DFT results

Au₈Zn in Immm
functional: r2SCAN
average atomic basin volume of gold from Bader analysis: 17.9 Å3
average atomic basin volume of zinc from Bader analysis: 11.4 Å3

Zr4Cr4Si7 in I4/mmm
functional: r2SCAN
average atomic basin volume of zirconium from Bader analysis: 14.2 Å3
average atomic basin volume of chromium from Bader analysis: 11.3 Å3
average atomic basin volume of silicon from Bader analysis: 18.2 Å3

Y6Rh2C in P21/c
functional: r2SCAN
average atomic basin volume of yttrium from Bader analysis: 20.1 Å3
average atomic basin volume of rhodium from Bader analysis: 39.4 Å3
average atomic basin volume of carbon from Bader analysis: 19.3 Å3

Ag₂Au in Cmcm
functional: r2SCAN
average atomic basin volume of silver from Bader analysis: 16.3 Å3
average atomic basin volume of gold from Bader analysis: 19.5 Å3

Na₃PaSn₂Te₆ in C2/m
functional: r²SCAN+rVV10
average atomic basin volume of sodium from Bader analysis: 10.3 Å3
average atomic basin volume of protactinium from Bader analysis: 22.4 Å3
average atomic basin volume of tin from Bader analysis: 25.3 Å3
average atomic basin volume of tellurium from Bader analysis: 46.5 Å3

PrRh2B2C in I4/mmm
functional: r2SCAN
average atomic basin volume of praseodymium from Bader analysis: 17.7 Å3
average atomic basin volume of rhodium from Bader analysis: 16.5 Å3
average atomic basin volume of boron from Bader analysis: 5.6 Å3
average atomic basin volume of carbon from Bader analysis: 14.7 Å3

Pb2NbO2(SeO3)2Br in P21
functional: r2SCAN
average atomic basin volume of lead from Bader analysis: 23.1 Å3
average atomic basin volume of niobium from Bader analysis: 9.4 Å3
average atomic basin volume of selenium from Bader analysis: 15.1 Å3
average atomic basin volume of bromine from Bader analysis: 34.4 Å3
average atomic basin volume of oxygen from Bader analysis: 14.8 Å3

SrTi(AsO₄)₂ in P3̄
functional: r2SCAN
average atomic basin volume of strontium from Bader analysis: 17.7 Å3
average atomic basin volume of titanium from Bader analysis: 6.7 Å3
average atomic basin volume of arsenic from Bader analysis: 7.7 Å3
average atomic basin volume of oxygen from Bader analysis: 15.3 Å3

CaZn₆Si₂ in P4/mmm
functional: r2SCAN
average atomic basin volume of calcium from Bader analysis: 13.5 Å3
average atomic basin volume of zinc from Bader analysis: 15.0 Å3
average atomic basin volume of silicon from Bader analysis: 21.5 Å3

Ca₂GaSi₃ in Imm2
functional: r2SCAN
average atomic basin volume of calcium from Bader analysis: 13.9 Å3
average atomic basin volume of gallium from Bader analysis: 23.1 Å3
average atomic basin volume of silicon from Bader analysis: 24.4 Å3

Ra₃Ti₂S₇ in I4/mmm
functional: r²SCAN+rVV10
average atomic basin volume of radium from Bader analysis: 29.3 Å3
average atomic basin volume of titanium from Bader analysis: 8.9 Å3
average atomic basin volume of sulfur from Bader analysis: 27.6 Å3

Sr₃La₃YTe₈ in R3̄m
functional: r²SCAN+rVV10
average atomic basin volume of strontium from Bader analysis: 20.3 Å3
average atomic basin volume of lanthanum from Bader analysis: 24.4 Å3
average atomic basin volume of yttrium from Bader analysis: 17.1 Å3
average atomic basin volume of tellurium from Bader analysis: 49.5 Å3

Li₃CoGa₃O₈ in R3̄m
functional: r²SCAN+U
average atomic basin volume of lithium from Bader analysis: 3.0 Å3
average atomic basin volume of cobalt from Bader analysis: 6.6 Å3
average atomic basin volume of gallium from Bader analysis: 6.9 Å3
average atomic basin volume of oxygen from Bader analysis: 12.8 Å3

Sc₄MgRu in P4/mmm
functional: r2SCAN
average atomic basin volume of scandium from Bader analysis: 18.1 Å3
average atomic basin volume of magnesium from Bader analysis: 28.4 Å3
average atomic basin volume of ruthenium from Bader analysis: 29.4 Å3

Ca₅AsN₅ in Pbcm
functional: r2SCAN
average atomic basin volume of calcium from Bader analysis: 13.1 Å3
average atomic basin volume of arsenic from Bader analysis: 10.0 Å3
average atomic basin volume of nitrogen from Bader analysis: 18.5 Å3

PrPt₄B in P6/mmm
functional: r2SCAN
average atomic basin volume of praseodymium from Bader analysis: 18.7 Å3
average atomic basin volume of platinum from Bader analysis: 18.6 Å3
average atomic basin volume of boron from Bader analysis: 6.3 Å3

Sc₄Rh₂PtZn in R3̄m
functional: r2SCAN
average atomic basin volume of scandium from Bader analysis: 10.5 Å3
average atomic basin volume of rhodium from Bader analysis: 25.1 Å3
average atomic basin volume of platinum from Bader analysis: 26.1 Å3
average atomic basin volume of zinc from Bader analysis: 19.7 Å3

BaPdZnSi2 in I-4m2
functional: r2SCAN
average atomic basin volume of barium from Bader analysis: 23.6 Å3
average atomic basin volume of palladium from Bader analysis: 21.0 Å3
average atomic basin volume of zinc from Bader analysis: 15.4 Å3
average atomic basin volume of silicon from Bader analysis: 20.0 Å3

La₃Pt₃Ga in C2/m
functional: r2SCAN
average atomic basin volume of lanthanum from Bader analysis: 22.2 Å3
average atomic basin volume of platinum from Bader analysis: 28.4 Å3
average atomic basin volume of gallium from Bader analysis: 16.7 Å3

orthorhombic germanium monosulfide
functional: r²SCAN+rVV10
average atomic basin volume of germanium from Bader analysis: 18.2 Å3
average atomic basin volume of sulfur from Bader analysis: 23.9 Å3

Fr₅AuH₄ in Immm
functional: r²SCAN+rVV10
average atomic basin volume of francium from Bader analysis: 46.8 Å3
average atomic basin volume of gold from Bader analysis: 44.7 Å3
average atomic basin volume of hydrogen from Bader analysis: 20.8 Å3

Ba2NiPt4Ge3 in P-4m2
functional: r2SCAN
average atomic basin volume of barium from Bader analysis: 23.3 Å3
average atomic basin volume of nickel from Bader analysis: 13.8 Å3
average atomic basin volume of platinum from Bader analysis: 23.7 Å3
average atomic basin volume of germanium from Bader analysis: 16.5 Å3

Ca₈Pd₂Sb in C2/m
functional: r2SCAN
average atomic basin volume of calcium from Bader analysis: 19.7 Å3
average atomic basin volume of palladium from Bader analysis: 60.5 Å3
average atomic basin volume of antimony from Bader analysis: 64.9 Å3

Sr₂Pd₆SnAs in R3̄m
functional: r2SCAN
average atomic basin volume of strontium from Bader analysis: 21.3 Å3
average atomic basin volume of palladium from Bader analysis: 23.4 Å3
average atomic basin volume of tin from Bader analysis: 22.2 Å3
average atomic basin volume of arsenic from Bader analysis: 17.9 Å3

Ba2Mg2GeSi in P4mm
functional: r2SCAN
average atomic basin volume of barium from Bader analysis: 31.2 Å3
average atomic basin volume of magnesium from Bader analysis: 7.7 Å3
average atomic basin volume of germanium from Bader analysis: 46.7 Å3
average atomic basin volume of silicon from Bader analysis: 46.9 Å3

NiPd₁₄Te in Amm2
functional: r2SCAN
average atomic basin volume of nickel from Bader analysis: 11.4 Å3
average atomic basin volume of palladium from Bader analysis: 15.2 Å3
average atomic basin volume of tellurium from Bader analysis: 17.5 Å3

Y₃Co₂In in P4/mmm
functional: r2SCAN
average atomic basin volume of yttrium from Bader analysis: 16.7 Å3
average atomic basin volume of cobalt from Bader analysis: 24.6 Å3
average atomic basin volume of indium from Bader analysis: 32.6 Å3

Sc₈Fe₂Au in C2/m
functional: r2SCAN
average atomic basin volume of scandium from Bader analysis: 14.8 Å3
average atomic basin volume of iron from Bader analysis: 35.3 Å3
average atomic basin volume of gold from Bader analysis: 42.3 Å3

La₆Fe in Pnma
functional: r2SCAN
average atomic basin volume of lanthanum from Bader analysis: 36.6 Å3
average atomic basin volume of iron from Bader analysis: 26.6 Å3

AgAu₅Si in P4/mmm
functional: r2SCAN
average atomic basin volume of silver from Bader analysis: 15.6 Å3
average atomic basin volume of gold from Bader analysis: 19.5 Å3
average atomic basin volume of silicon from Bader analysis: 10.4 Å3

La₅AuIn₄ in P4/mmm
functional: r2SCAN
average atomic basin volume of lanthanum from Bader analysis: 25.6 Å3
average atomic basin volume of gold from Bader analysis: 31.0 Å3
average atomic basin volume of indium from Bader analysis: 35.5 Å3

LiPbNpCl₆ in P3̄1c
functional: r²SCAN+U
average atomic basin volume of lithium from Bader analysis: 3.8 Å3
average atomic basin volume of lead from Bader analysis: 24.8 Å3
average atomic basin volume of neptunium from Bader analysis: 21.2 Å3
average atomic basin volume of chlorine from Bader analysis: 33.7 Å3